r2SCAN+SOC gives ZrIn6 (Fm-3m) a density of states N(E) averaged over approximately EF ± 0.4 eV of 0.519 states/eV per atom.
HSE predicts that the Zn_{Al} defect in AlAg (Fd-3m) (substituted fraction x = 1/16) has a density of states N(E) averaged over approximately EF ± 0.4 eV of 0.313 states/eV per atom.
GGA-PBEsol gives the Vac_{Mg}^× defect (13-fold site) in Al2Ga4Ag2Mg3 (P-3m1) (supercell size: 44 atoms) a density of states N(E) averaged over approximately EF ± 0.4 eV of 0.299 states/eV per atom.
GGA-PBEsol predicts that In7Sn3 (P63mc) has a density of states N(E) averaged over approximately EF ± 0.4 eV of 0.518 states/eV per atom.
r²SCAN predicts that Bi2GaLa (P6/mmm) has a density of states N(E) averaged over approximately EF ± 0.4 eV of 0.282 states/eV per atom.
AM05 gives ScTe (P63/mmc) a density of states N(E) averaged over approximately EF ± 0.4 eV of 0.683 states/eV per atom.
GGA-PBEsol gives CoFe3Mn (Cm) (remark: doubtful) a density of states N(E) averaged over approximately EF ± 0.4 eV of 1.522 states/eV per atom, an electron spin polarization in an energy window around EF of 0.54 % and a largest local spin magnetic moment μ_spin of 1.019 μ_B.
r2SCAN+SOC predicts that Zr (Fm-3m) has a density of states N(E) averaged over approximately EF ± 0.4 eV of 1.403 states/eV per atom.
BLYP predicts that beta-PbLi (Pm-3m) has a density of states N(E) averaged over approximately EF ± 0.4 eV of 0.349 states/eV per atom.
GGA-PBEsol gives HfMn2Pt9 (P4/mmm) a density of states N(E) averaged over approximately EF ± 0.4 eV of 0.702 states/eV per atom, an electron spin polarization in an energy window around EF of 32.30 % and a largest local spin magnetic moment μ_spin of 3.812 μ_B.
r²SCAN gives PtLaSi2 (Cmcm) a density of states N(E) averaged over approximately EF ± 0.4 eV of 0.337 states/eV per atom, a polycrystalline shear modulus in the Voigt-Reuss-Hill approximation of 64.33 GPa, a Young's modulus (Voigt–Reuss–Hill average) of 164.6 GPa, a VRH Poisson's ratio of 0.279, a longitudinal sound speed in the polycrystalline material of 5.053 km s⁻¹ and a transverse sound velocity vt of the polycrystalline aggregate of 2.797 km s⁻¹.
HSE predicts that a neutral Pt vacancy (11-fold site) in Pt5NiGeSi2 (Cm) (27-atom cell) has a density of states N(E) averaged over approximately EF ± 0.4 eV of 0.169 states/eV per atom.
r²SCAN gives HfVMnSi2 (C2/m) a density of states N(E) averaged over approximately EF ± 0.4 eV of 0.610 states/eV per atom, an electron spin polarization in an energy window around EF of -18.26 %, a polycrystalline shear modulus in the Voigt-Reuss-Hill approximation of 94.09 GPa, a Young's modulus (Voigt–Reuss–Hill average) of 234.6 GPa, a largest local spin magnetic moment μ_spin of 0.862 μ_B and a VRH Poisson's ratio of 0.247.
r2SCAN+rVV10 gives SnAuAg4Sb2 (P-4m2) a density of states N(E) averaged over approximately EF ± 0.4 eV of 0.332 states/eV per atom.
MS-B86bl predicts that the Ge_{C} defect in Hf4SiC2 (P21/m) (substituted fraction x = 1/8) has a density of states N(E) averaged over approximately EF ± 0.4 eV of 0.407 states/eV per atom.
HSE predicts that the Cd_{Pb} defect in PbO2 (Pnma) (12.5% Cd substitution) has a density of states N(E) averaged over approximately EF ± 0.4 eV of 0.229 states/eV per atom.
GGA-PBEsol predicts that ZnCu2AgSc4 (R-3m) has a density of states N(E) averaged over approximately EF ± 0.4 eV of 0.894 states/eV per atom.
OFR2 predicts that a neutral Rh vacancy in YbRh2Si2 (I4/mmm) (25-atom cell) (remark: doubtful) has a density of states N(E) averaged over approximately EF ± 0.4 eV of 0.398 states/eV per atom.
BEEF-vdW predicts that BiSn3Pd4Ba2 (P-4m2) has a density of states N(E) averaged over approximately EF ± 0.4 eV of 0.528 states/eV per atom.
HSE gives B20 NiSi a density of states N(E) averaged over approximately EF ± 0.4 eV of 0.247 states/eV per atom.
r2SCAN+D3(BJ)-ATM gives the Vac_{Au}^× defect (site 1 of 3) in Sn8Cu5Au3 (P3m1) (supercell size: 48 atoms) a density of states N(E) averaged over approximately EF ± 0.4 eV of 0.337 states/eV per atom.
r²SCAN predicts that Pt substituting for Al (next to 6 Al and 8 Ru) in Ru2Al3 (I4/mmm) (6.67% Pt) has a density of states N(E) averaged over approximately EF ± 0.4 eV of 0.235 states/eV per atom.
r²SCAN predicts that Al4CoRhRu2 (R-3m) has a density of states N(E) averaged over approximately EF ± 0.4 eV of 0.402 states/eV per atom.
GGA-PBEsol predicts that the Cu_{Ru} defect in hcp Ru (4.17% Cu doping, +1.6% biaxial strain in the (0001) plane) has a density of states N(E) averaged over approximately EF ± 0.4 eV of 0.880 states/eV per atom.
r²SCAN predicts that the W_{Nb} defect in FeCr3Nb2 (R-3m) (substituted fraction x = 1/8) has a density of states N(E) averaged over approximately EF ± 0.4 eV of 0.792 states/eV per atom, an electron spin polarization in an energy window around EF of 15.99 %, a total magnetic moment per cell of 14.05 μ_B and a largest local spin magnetic moment μ_spin of 2.513 μ_B.
GGA-PBEsol predicts that a neutral F vacancy in TlPdF3 (Pm-3m) (40-atom cell) has a density of states N(E) averaged over approximately EF ± 0.4 eV of 0.288 states/eV per atom.
OFR2 predicts that Pd3AgCu2 (P4/mmm) has a density of states N(E) averaged over approximately EF ± 0.4 eV of 1.060 states/eV per atom.
GGA-PBEsol predicts that the Ag_{Rh} defect in Al5Rh (I4/mcm) (12.5% Ag substitution) has a density of states N(E) averaged over approximately EF ± 0.4 eV of 0.334 states/eV per atom.
rVV10 gives Ta2W3S8Se2 (P1) a density of states N(E) averaged over approximately EF ± 0.4 eV of 0.276 states/eV per atom.
HSEsol predicts that Al5Mn (P6322) has a density of states N(E) averaged over approximately EF ± 0.4 eV of 0.232 states/eV per atom.
r2SCAN+rVV10 gives the Vac_{Ga}^× defect (next to 2 Ga and 6 Mn) in Ga5Mn6 (P63/mmc) (supercell size: 44 atoms) a density of states N(E) averaged over approximately EF ± 0.4 eV of 0.593 states/eV per atom, an electron spin polarization in an energy window around EF of -40.64 % and a largest local spin magnetic moment μ_spin of 3.752 μ_B.
r²SCAN gives the C_{i}^× defect in Zn15Rh (P312) (supercell size: 48 atoms) a density of states N(E) averaged over approximately EF ± 0.4 eV of 0.233 states/eV per atom.